DFT results

Compound; Case; Theory; Remark; Result
polar orthorhombic (Pca21) HfO2 with Ce on 12.5% of the cation sites, with the dopants filling adjacent cation planes in turn, normal to the polar phase's b axis; stress-free, Hf28Ce4O64 cell, uniform polarization reversal through the tetragonal structure; DFT (LDA); not checked against measurements; "activation barrier for ferroelectric switching 47.0 meV per formula unit; E_reversed − E_initial (dopants fixed in place) -0.2 meV per formula unit; switched charge density along c divided by two (Ps) 49.7 μC/cm²"
isolated slab with 8 metal-atom layers built from bulk P42/nmc Hf0.5Zr0.5O2 in the (112) orientation; indexed on a 3.6 × 3.6 × 5.2 Å cell, Hf and Zr in alternate planes, with 1 × (3 O replaced by 2 N) on each face per 37 Å² cell; r2SCAN+rVV10; not checked against measurements; E_rel of the parent crystal (reference: bulk monoclinic P21/c) 94.9 meV per cation
the first transition state in the aqueous cleavage of the Si-O bond of Si(OSiH3)F2-OSiH3 (a cluster model of SiO2) by H2O2 (keeping its O-O bond); "3 further explicit waters, etchant at 1 mol/L, associative path; at this point: Si-O forms and H transfer"; ωB97M-V/SMD//B3LYP-D4; -; "WBI of the Si–O bond to the leaving group 0.72; net atomic charge of the silicon centre from intrinsic atomic orbitals 1.97 e; intrinsic atomic orbital (IAO) charge of the departing oxygen -1.01 e; Si-O Wiberg bond order (forming bond) 0.36"
gas-phase reaction WO2Br → WOBr + O; -; a collision-limit estimate on r2SCAN-D4//PBE0-D3(BJ) with Lindemann falloff; not checked against measurements; upper-limit log10 k (k in s⁻¹) at 300 °C with 100 Pa of N2 as bath gas -49.2